DFT results

Q: What does DD-PBE0 on HSE06 geometries give for a hafnium–calcium defect pair (Hf_Al–Ca_Al) in 2H-AlN (charge +1, spin 1/2, about C1 symmetry, nucleus: Al with 4 N at 1.85 to 1.94 Å, 1.94 Å from the atom with the most spin)?
A: The quadrupole coupling constant CQ(²⁷Al) is 9.68 MHz and the atomic spin population (Voronoi partitioning) is -0.001 electrons.

Q: What does HSE06 hybrid DFT give for a zirconium–hafnium defect pair (Zr_Al–Hf_Al) in α-Al2O3 (#167) (charge +1, spin 1/2, about C3 symmetry, nucleus: Al with 6 O at 1.81 to 1.99 Å, 2.93 Å from the atom with the most spin, mean of 3 alike)?
A: The quadrupole coupling constant CQ(²⁷Al) is 2.39 MHz, the asymmetry parameter of the electric-field-gradient (EFG) tensor is 0.86, the atomic spin population (Voronoi partitioning) is 0.002 electrons and the integrated d spin density inside the atomic PAW sphere is 0.001 electrons.